## rhombohedral CuCo3Ni2S8 (space group R3m), neutral Ni monovacancy (V(Ni)) (6-fold site), supercell of 28 atoms
DFT-r2SCAN results
mean outward shift of the defect site's first shell of neighbours: 0.015 Å
largest shift of a host atom: 0.087 Å

## orthorhombic UWB4 (space group Cmmm), neutral B monovacancy (V(B)) (site 1 of 3), supercell of 24 atoms
DFT-PBEsol results
mean outward shift of the defect site's first shell of neighbours: 0.112 Å
largest shift of a host atom: 0.183 Å

## Ta3W3Mo2 (space group Amm2), neutral Ta vacancy (next to 2 Mo, 2 Ta and 4 W), 32-atom cell
DFT-r2SCAN results
mean outward shift of the defect site's first shell of neighbours: -0.067 Å
largest shift of a host atom: 0.123 Å

## tetragonal Pd9Al2Bi (space group P4/mmm), neutral Pd monovacancy (V(Pd)) (site 1 of 4), supercell of 48 atoms
DFT-r2SCAN results
mean outward shift of the defect site's first shell of neighbours: -0.038 Å
largest shift of a host atom: 0.070 Å

## Mg9In2Sn (space group P4/mmm), neutral In vacancy, 24-atom cell
DFT-r2SCAN results
mean outward shift of the defect site's first shell of neighbours: 0.000 Å
largest shift of a host atom: 0.050 Å

## rhombohedral Ca2Pt3Cu (space group R-3m), neutral Pt on the Cu site (Pt(Cu)), supercell of 24 atoms
DFT-r2SCAN results
mean outward shift of the defect site's first shell of neighbours: 0.062 Å
largest shift of a host atom: 0.071 Å

## tetragonal Nb5Au2 (space group I4/mmm), neutral Au monovacancy (V(Au)), supercell of 35 atoms
DFT-r2SCAN results
mean outward shift of the defect site's first shell of neighbours: -0.060 Å
largest shift of a host atom: 0.123 Å

## orthorhombic La4Ir3Cu (space group Pmm2), neutral La on the Ir site (La(Ir)) (site 1 of 3), supercell of 32 atoms
DFT-r2SCAN results
mean outward shift of the defect site's first shell of neighbours: 0.197 Å
largest shift of a host atom: 0.372 Å

## trigonal Ir2HgO6 (space group P-31m), neutral Ir monovacancy (V(Ir)), supercell of 27 atoms
DFT-r2SCAN results
mean outward shift of the defect site's first shell of neighbours: 0.255 Å
largest shift of a host atom: 0.306 Å

## hexagonal ScZn2 (space group P-62m), neutral Zn monovacancy (V(Zn)) (next to 6 Sc and 3 Zn), supercell of 27 atoms
DFT-r2SCAN results
mean outward shift of the defect site's first shell of neighbours: -0.042 Å
largest shift of a host atom: 0.109 Å

## trigonal MgCd2HgTe4 (space group P3m1), neutral Mg monovacancy (V(Mg)), supercell of 32 atoms
DFT-r2SCAN results
mean outward shift of the defect site's first shell of neighbours: -0.154 Å
largest shift of a host atom: 0.242 Å

## rhombohedral CrNbCN (space group R3m), neutral Nb on the Cr site (Nb(Cr)), supercell of 28 atoms
DFT-r2SCAN results
mean outward shift of the defect site's first shell of neighbours: 0.041 Å
largest shift of a host atom: 0.060 Å

## AuInSn (space group P63mc), neutral In vacancy, 24-atom cell
DFT-r2SCAN results
mean outward shift of the defect site's first shell of neighbours: -0.076 Å
largest shift of a host atom: 0.319 Å

## tetragonal Sc2IrO6 (space group P42/mnm), neutral Sc on the Ir site (Sc(Ir)), supercell of 36 atoms
DFT-r2SCAN results
mean outward shift of the defect site's first shell of neighbours: 0.154 Å
largest shift of a host atom: 0.170 Å

## hexagonal ScNi2Si (space group P63/mmc), neutral Si on the Ni site (Si(Ni)), supercell of 32 atoms
DFT-r2SCAN results
mean outward shift of the defect site's first shell of neighbours: 0.032 Å
largest shift of a host atom: 0.171 Å

## rhombohedral Y5Sc3Sb8 (space group R-3m), neutral Sc on the Y site (Sc(Y)) (site 1 of 3), supercell of 32 atoms
DFT-r2SCAN results
mean outward shift of the defect site's first shell of neighbours: -0.078 Å
largest shift of a host atom: 0.079 Å

## monoclinic Zr2TiSn2Se10 (space group C2/m), neutral Se monovacancy (V(Se)) (next to 1 Ti and 2 Zr), supercell of 30 atoms
r2SCAN+D3(BJ) results
mean outward shift of the defect site's first shell of neighbours: 0.290 Å
largest shift of a host atom: 0.377 Å

## rhombohedral Sc4RhPd2Au (space group R-3m), neutral Rh monovacancy (V(Rh)), supercell of 32 atoms
DFT-r2SCAN results
mean outward shift of the defect site's first shell of neighbours: -0.005 Å
largest shift of a host atom: 0.050 Å

## In2Ga3Al2Sb7 (space group Imm2), neutral Al-on-Sb antisite (site 5 of 7), 28-atom cell
DFT-r2SCAN results
mean outward shift of the defect site's first shell of neighbours: -0.106 Å
largest shift of a host atom: 0.113 Å

## tetragonal Pt2PdAu9 (space group P4/mmm), neutral Au monovacancy (V(Au)) (site 1 of 4), supercell of 24 atoms
DFT-r2SCAN results
mean outward shift of the defect site's first shell of neighbours: -0.043 Å
largest shift of a host atom: 0.068 Å

## tetragonal Ca2HfPt4Ga3 (space group P-4m2), neutral Pt monovacancy (V(Pt)) (site 1 of 3), supercell of 30 atoms
DFT-r2SCAN results
mean outward shift of the defect site's first shell of neighbours: -0.134 Å
largest shift of a host atom: 0.139 Å

## tetragonal MgRh4In3 (space group I4/mmm), neutral In on the Mg site (In(Mg)), supercell of 32 atoms
DFT-r2SCAN results
mean outward shift of the defect site's first shell of neighbours: 0.000 Å
largest shift of a host atom: 0.050 Å

## KLiZnTe2 (space group I-4m2), neutral Te-on-Zn antisite, 25-atom cell
DFT-r2SCAN results
mean outward shift of the defect site's first shell of neighbours: 0.352 Å
largest shift of a host atom: 0.612 Å

## trigonal In3Al3PSb5 (space group P3m1), neutral In on the Sb site (In(Sb)) (site 2 of 5), supercell of 36 atoms
DFT-r2SCAN results
mean outward shift of the defect site's first shell of neighbours: -0.018 Å
largest shift of a host atom: 0.108 Å

## Sn5Ge8C (space group Cm), neutral Ge vacancy (site 7 of 8), 42-atom cell
DFT-r2SCAN results
mean outward shift of the defect site's first shell of neighbours: -0.527 Å
largest shift of a host atom: 2.148 Å

## tetragonal Cs2SrMgBi2 (space group P-4m2), neutral Cs monovacancy (V(Cs)), supercell of 24 atoms
DFT-r2SCAN results
mean outward shift of the defect site's first shell of neighbours: -0.041 Å
largest shift of a host atom: 0.146 Å

## monoclinic Pb3Cd3S4Se2 (space group Cm), neutral Pb monovacancy (V(Pb)) (site 1 of 3), supercell of 36 atoms
DFT-r2SCAN results
mean outward shift of the defect site's first shell of neighbours: 0.019 Å
largest shift of a host atom: 0.667 Å

## orthorhombic Ti4NiAl7 (space group Immm), neutral Ti monovacancy (V(Ti)) (next to 10 Al and 2 Ti), supercell of 36 atoms
DFT-r2SCAN results
mean outward shift of the defect site's first shell of neighbours: -0.026 Å
largest shift of a host atom: 0.168 Å

## tetragonal La2Rh4Ge3Si (space group P-4m2), neutral Ge on the Si site (Ge(Si)), supercell of 40 atoms
DFT-r2SCAN results
mean outward shift of the defect site's first shell of neighbours: 0.055 Å
largest shift of a host atom: 0.057 Å

## Ti2CrCN2 (space group Immm), neutral Cr-on-Ti antisite, 30-atom cell
DFT-r2SCAN results
mean outward shift of the defect site's first shell of neighbours: -0.013 Å
largest shift of a host atom: 0.039 Å

## tetragonal Ni4Cu3 (space group I4/mmm), neutral Ni monovacancy (V(Ni)) (site 2 of 2), supercell of 35 atoms
DFT-r2SCAN results
mean outward shift of the defect site's first shell of neighbours: -0.026 Å
largest shift of a host atom: 0.050 Å

## trigonal Zr8In2C3N3 (space group P-3m1), neutral Zr monovacancy (V(Zr)) (next to 6 N), supercell of 48 atoms
DFT-r2SCAN results
mean outward shift of the defect site's first shell of neighbours: 0.117 Å
largest shift of a host atom: 0.120 Å